First-principles data

* Ag interstitial in carbon-doped oxide (SiCOH) with CH3:Si = 2:3, q = +1, mean over supercells: RPA on r2SCAN's orbitals (remark: not checked against measurements; the glass is a bond-switching model; from 1 of 4 cells) change in the 10 Å migration barrier from the lowest site, relative to r2SCAN 0.06 eV
* Ag interstitial in a-Si₂N₂O, q = +1, mean over supercells: RPA on r2SCAN's orbitals (remark: not checked against measurements; a learned potential made the glass; the guest binds to a flaw of the glass in some cells; from 1 of 3 cells) change in the 10 Å migration barrier from the lowest site, relative to r2SCAN 0.03 eV